Formula; Space group; Method; Heat of formation [eV/atom]; measured
MgIBr; P3m1; rev-vdW-DF2; -1.29; -
MgNiN; P-6m2; DFT (r2SCAN); -0.41; -
Zr2Ir; I4/mcm; DFT (r2SCAN); -0.73; -
NaW3O9; Cmmm; r2SCAN+rVV10; -2.35; -
AgCdVO4; Cmcm; r2SCAN+rVV10; -1.78; -
B2 VRu; Pm-3m; r2SCAN+rVV10; -0.31; -
Li2SnSe3; Cc; r2SCAN+rVV10; -0.95; -
SrLaAlO4; I4mm; DFT (r2SCAN); -3.44; -
ordered K0.5Na0.5ZnP; Pmma; r2SCAN+rVV10; -0.54; -
Nb2In7C; R-3m; DFT (PBEsol); -0.17; -
PaRu2Ga; P4/mmm; DFT (r2SCAN); -0.34; -
WSiSe4; Pca2_1; r2SCAN+rVV10; -0.53; -
Y14Al19B6; P-3m1; DFT (r2SCAN); -0.53; -
OsReO6; P4/mmm; DFT (r2SCAN); -1.43; -
GaSbO4; I4_1md; DFT (r2SCAN); -1.80; -
Zn2(TeO3)Br2; Pccn; r2SCAN+rVV10; -1.26; -
LiReO4; I4_1/a; DFT (r2SCAN); -1.93; LiReO4 (phase not stated): formation enthalpy -253.4 kcal/mol (298 K)
ScRhH3; Imma; DFT (r2SCAN); -0.53; -
Mn3Pd3Ge2As; P-62m; DFT (r2SCAN); -0.39; -
Ca2Mg2Cd; I4/mmm; DFT (PBEsol); -0.19; -
Hf2In3CCl2; P-3m1; r2SCAN+rVV10; -1.05; -
CuH; P6_3mc; DFT (r2SCAN); 0.11; formation enthalpy 5.1 kcal/mol (298 K)
Zn2(NH2)F3; Cm; DFT (PBEsol); -1.46; -
LiPd5Bi3; P6_3/mcm; r2SCAN+rVV10; -0.28; -